LiCrSi2O6 pyroxene (P2_1/c, monoclinic), neutral oxygen vacancy defect
functional: r2SCAN+U
vacancy-induced change in total magnetic moment: 0.00 μB